Within transition-state theory on rev-vdW-DF2//r²SCAN+rVV10, Mo(CO)6 adsorbed on bare noncrystalline HfO2 (cell footprint 1.19 nm², gas pressure set to 10 Pa) (remark: this method missed its lab check on desorption; one patch of a glass that a learned potential made) is found to have a log10 θ_eq of the intact molecule at 250 °C, neglecting reactions of -6.4.

Within transition-state theory on optB88-vdW//r²SCAN+rVV10, the reaction Ru(tmm)(CO)3 → Ru(tmm)(CO)2* + CO* (Ru(tmm)(CO)3 = tricarbonyl(trimethylenemethane)ruthenium) at a full inhibitor layer of 1,2,4-triazole (bound by triazole → C2H2N3* + ½ H2; 5.4 per nm²) on bare copper(111) (cell footprint 1.48 nm², gas pressure set to 10 Pa) (remark: not checked against measurements; a spectator ligand has slipped on or left its metal; the inhibitors move aside, over an unknown barrier; with estimated vibrations) is found to have a log10(k/s⁻¹) from the adsorbed state at 250 °C of -7.5.